Calculated properties

## reaction Ir(MeCp)(cod)* → Ir(cod)* + (MeCp)* on Ir(111) precovered with 5.0 O per nm², 1.61 nm² cell, cod: 1,5-cyclooctadiene
optB88-vdW//rev-vdW-DF2 results
remark: the same calculation in rev-vdW-DF2 missed its lab check on clean surfaces' barriers; the barrier may be too high, as the path starts above the reactants' lowest state; the saddle is mainly another motion than the bond's breaking
activation barrier relative to the adsorbed reactant: 1.14 eV

## the reaction AlH2Br* → AlHBr* + H* on Al-terminated D023-ZrAl3(110)
optB88-vdW//rev-vdW-DF2 results
remark: the same calculation in rev-vdW-DF2 missed its lab check
activation barrier relative to the adsorbed reactant: 0.37 eV
ETS − E(gas-phase reactant): -1.78 eV

## dissociation of adsorbed H2O2 to adsorbed OOH and H on Rh(111) with 1.9 preadsorbed acetylacetonate ligands per nm², 1.57 nm² cell, acac: acetylacetonate
r2SCAN+rVV10//rev-vdW-DF2 results
remark: the same calculation in rev-vdW-DF2 missed its lab check on clean surfaces' barriers; an adsorbed state may be short-lived; only an estimate, as no saddle converged; the slab's lower magnetic state isn't used; a reactant or product has no intact minimum; further bonds break past the saddle
activation barrier relative to the adsorbed reactant: 0.60 eV

## the reaction MoO2I2* → MoOI2* + O* on Mo(110) precovered with 14.3 Al per nm², 1.12 nm² cell
optB88-vdW//rev-vdW-DF2 results
remark: the same calculation in rev-vdW-DF2 missed its lab check on clean surfaces' barriers; it may split as it lands
activation barrier relative to the adsorbed reactant: 0.57 eV

## the reaction Al(C2H5)3* → Al(C2H5)2* + C2H5* on Al-terminated θ-CuAl2(001) precovered with 1.1 hfac per nm², 1.83 nm² cell, hfac: hexafluoroacetylacetonate
r2SCAN+rVV10//rev-vdW-DF2 results
remark: the same calculation in rev-vdW-DF2 missed its lab check on clean surfaces' barriers; the surface itself rearranges
activation barrier relative to the adsorbed reactant: 0.29 eV
ETS − E(gas-phase reactant): -1.13 eV

## CH3CHCHC(CH3)O(ads) → CH3CCHC(CH3)O(ads) + H(ads) on Al/Cu-terminated η2-CuAl(001) in the b < c < a axis setting
r2SCAN+rVV10//rev-vdW-DF2 results
remark: the same calculation in rev-vdW-DF2 missed its lab check
activation barrier relative to the adsorbed reactant: 1.59 eV
ETS − E(gas-phase reactant): -1.40 eV

## CoH(PF3)4* → CoH(PF3)3* + PF3* over CoSi(100) terminated by Co and Si, Cl precoverage 6.4 nm⁻², 1.56 nm² of surface per periodic cell
rev-vdW-DF2 results
remark: this method missed its lab check on clean surfaces' barriers
activation barrier relative to the adsorbed reactant: 1.34 eV
ETS − E(gas-phase reactant): 0.84 eV

## dissociation of adsorbed SiCl4 into adsorbed SiCl3 and Cl on the O-covered, Si-terminated Mo3Si(110) surface (16.3 O nm⁻²), 1.35 nm² of surface per periodic cell
optB88-vdW//rev-vdW-DF2 results
remark: the same calculation in rev-vdW-DF2 missed its lab check on clean surfaces' barriers; the surface itself rearranges; the layer rearranges into a lower form than its reference; the barrier may be too high, as the path starts above the reactants' lowest state; counts from the reactant's rearranged layer; the top may be too high, as its layer is in a higher form than the reactant's; the search may have missed a lower arrangement of the layer; may include a further rebuilding of the surface; the barrier may be too low, as DFT didn't follow the whole path; a lower path may have been missed
activation barrier relative to the adsorbed reactant: 1.53 eV

## *AlClI → *AlCl + *I on Ni2Al3(10-11) (Al-terminated)
r2SCAN+rVV10//rev-vdW-DF2 results
remark: the same calculation in rev-vdW-DF2 missed its lab check
activation barrier relative to the adsorbed reactant: 0.02 eV

## surface reaction cyclo[CCHCH2CHCCHCH2CH](ads) → cyclo[CCCH2CHCCHCH2CH](ads) + H(ads) on Pt(111)
r2SCAN+rVV10//rev-vdW-DF2 results
remark: the same calculation in rev-vdW-DF2 missed its lab check
activation barrier relative to the adsorbed reactant: 0.94 eV

## dissociation of adsorbed HCOOH into adsorbed CHOH and O on CH3-precovered Ru(0001) (5.9 CH3 per nm²), 1.02 nm² of surface per periodic cell
r2SCAN+rVV10//rev-vdW-DF2 results
remark: the same calculation in rev-vdW-DF2 missed its lab check on clean surfaces' barriers
activation barrier relative to the adsorbed reactant: 0.89 eV
TS energy shift, covered minus clean surface, gas-referenced: 0.55 eV

## Si2Cl6* → SiCl2SiCl3* + Cl* on the Si-terminated NbSi2(10-12) surface with 3.3 N(CH3)2/nm² preadsorbed, 1.53 nm² of surface per periodic cell
r2SCAN+rVV10//rev-vdW-DF2 results
remark: the same calculation in rev-vdW-DF2 missed its lab check on clean surfaces' barriers; an adsorbed state may be short-lived; the layer rearranges into a higher form than its reference, and a lower one may exist; the search may have missed a lower arrangement of the layer; getting through the layer probably has a higher barrier
activation barrier relative to the adsorbed reactant: 0.03 eV

## reaction cyclo[CH2CH2CH2CHCH]* → cyclo[CH2CH2CHCHCH]* + H* on Al-terminated NiAl(100)
RPBE//rev-vdW-DF2 results
activation barrier relative to the adsorbed reactant: 0.98 eV
ETS − E(gas-phase reactant): 0.13 eV

## surface reaction MoOCl4(a) → MoOCl3(a) + Cl(a) on the Si termination of tetragonal MoSi2(112) in the presence of 6.5 preadsorbed Cl atoms per nm², 1.24 nm² of surface per periodic cell
rev-vdW-DF2 results
remark: this method missed its lab check on clean surfaces' barriers; the surface itself rearranges; the layer rearranges into a higher form than its reference, and a lower one may exist; an adsorbed state may be short-lived; the saddle has no imaginary mode on a rigid slab; may include a further rebuilding of the surface
activation barrier relative to the adsorbed reactant: 0.65 eV

## bond scission in SiClI* yielding SiCl* + I* on Si-terminated HfSi(210) (axes chosen so that b < c < a)
r2SCAN+rVV10//rev-vdW-DF2 results
remark: the same calculation in rev-vdW-DF2 missed its lab check
activation barrier relative to the adsorbed reactant: 0.17 eV

## reaction Hf(NH2)CpCl3* → HfCpCl3* + NH2* on Hf/N-terminated HfN(100)
rev-vdW-DF2 results
remark: this method missed its lab check
activation barrier relative to the adsorbed reactant: 1.00 eV